{"formula": "SiCl2(CH3)2 adsorbed on the Ni (111) facet", "xc": "r²SCAN+rVV10//rev-vdW-DF2", "remark": "the same calculation in rev-vdW-DF2 missed its lab check on binding energies", "G_ads (harmonic), 10 Pa, 200 °C [eV]": 0.54, "G_ads (harmonic), 10 Pa, 300 °C [eV]": 0.78, "G_ads (harmonic), 10 Pa, 400 °C [eV]": 1.01}
{"formula": "Hdmpd adsorbed on Ru(10-15)", "case": "Hdmpd: 2,4-dimethyl-1,3-pentadiene", "xc": "r²SCAN+rVV10//rev-vdW-DF2", "remark": "the same calculation in rev-vdW-DF2 missed its lab check on binding energies", "G_ads (harmonic), 10 Pa, 200 °C [eV]": -2.25, "G_ads (harmonic), 10 Pa, 300 °C [eV]": -1.96, "G_ads (harmonic), 10 Pa, 400 °C [eV]": -1.66}
{"formula": "(110)-oriented CoAl with Al(N(CH3)2)2Cl adsorbed on its Al/Co-terminated surface", "xc": "RPBE//rev-vdW-DF2", "remark": "the same calculation in rev-vdW-DF2 missed its lab check on binding energies", "G_ads (harmonic), 10 Pa, 200 °C [eV]": 0.58, "G_ads (harmonic), 10 Pa, 300 °C [eV]": 0.89, "G_ads (harmonic), 10 Pa, 400 °C [eV]": 1.20}
{"formula": "SiF4 adsorbed on the Mo (110) facet", "xc": "optB88-vdW//rev-vdW-DF2", "remark": "the same calculation in rev-vdW-DF2 missed its lab check on binding energies", "G_ads (harmonic), 10 Pa, 200 °C [eV]": 0.77, "G_ads (harmonic), 10 Pa, 300 °C [eV]": 0.98, "G_ads (harmonic), 10 Pa, 400 °C [eV]": 1.18}
{"formula": "AlCl adsorbed on the Ir (111) facet", "xc": "RPBE//rev-vdW-DF2", "remark": "the same calculation in rev-vdW-DF2 missed its lab check on binding energies", "G_ads (harmonic), 10 Pa, 200 °C [eV]": -1.92, "G_ads (harmonic), 10 Pa, 300 °C [eV]": -1.69, "G_ads (harmonic), 10 Pa, 400 °C [eV]": -1.45}
{"formula": "MoOI2 adspecies on the Si termination of tetragonal MoSi2(112)", "xc": "rev-vdW-DF2", "remark": "this method missed its lab check on binding energies; some starts fell apart, so it may be short-lived", "G_ads (harmonic), 10 Pa, 200 °C [eV]": -3.04, "G_ads (harmonic), 10 Pa, 300 °C [eV]": -2.73, "G_ads (harmonic), 10 Pa, 400 °C [eV]": -2.42}
{"formula": "Al(CH3CH(CH2)CH3)3 surface species on the Al-terminated (110) facet of Al3Ti", "xc": "r²SCAN+rVV10//rev-vdW-DF2", "remark": "the same calculation in rev-vdW-DF2 missed its lab check on binding energies", "G_ads (harmonic), 10 Pa, 200 °C [eV]": 0.36, "G_ads (harmonic), 10 Pa, 300 °C [eV]": 0.67, "G_ads (harmonic), 10 Pa, 400 °C [eV]": 0.97}
{"formula": "Rh(EtCp)(cod) adsorbed on Rh(111)", "case": "cod: 1,5-cyclooctadiene", "xc": "rev-vdW-DF2", "remark": "this method missed its lab check on binding energies", "G_ads (harmonic), 10 Pa, 200 °C [eV]": -0.23, "G_ads (harmonic), 10 Pa, 300 °C [eV]": 0.05, "G_ads (harmonic), 10 Pa, 400 °C [eV]": 0.32}
{"formula": "O2 adsorbed on Si-terminated Mo5Si3(110)", "xc": "r²SCAN+rVV10//rev-vdW-DF2", "remark": "the same calculation in rev-vdW-DF2 missed its lab check on binding energies; some starts fell apart, so it may be short-lived", "G_ads (harmonic), 10 Pa, 200 °C [eV]": -1.55, "G_ads (harmonic), 10 Pa, 300 °C [eV]": -1.31, "G_ads (harmonic), 10 Pa, 400 °C [eV]": -1.06}
{"formula": "Al(iPr-amd)(C2H5)2(ads) on NiAl(110) (Al/Ni surface plane)", "case": "iPr-amd: N,N'-diisopropylacetamidinate", "xc": "optB88-vdW//rev-vdW-DF2", "remark": "the same calculation in rev-vdW-DF2 missed its lab check on binding energies", "G_ads (harmonic), 10 Pa, 200 °C [eV]": 0.31, "G_ads (harmonic), 10 Pa, 300 °C [eV]": 0.61, "G_ads (harmonic), 10 Pa, 400 °C [eV]": 0.91}
{"formula": "chd adsorbed on Si-terminated C49-TiSi2(021) (axes a < c < b)", "case": "chd: 1,3-cyclohexadiene", "xc": "r²SCAN+rVV10//rev-vdW-DF2", "remark": "the same calculation in rev-vdW-DF2 missed its lab check on binding energies", "G_ads (harmonic), 10 Pa, 200 °C [eV]": -0.21, "G_ads (harmonic), 10 Pa, 300 °C [eV]": 0.08, "G_ads (harmonic), 10 Pa, 400 °C [eV]": 0.35}
{"formula": "SiCl3I adsorbed on Si-terminated Mo3Si(110)", "xc": "r²SCAN+rVV10//rev-vdW-DF2", "remark": "the same calculation in rev-vdW-DF2 missed its lab check on binding energies; an adsorbed state has a lower form, perhaps behind a barrier", "G_ads (harmonic), 10 Pa, 200 °C [eV]": 0.54, "G_ads (harmonic), 10 Pa, 300 °C [eV]": 0.79, "G_ads (harmonic), 10 Pa, 400 °C [eV]": 1.04}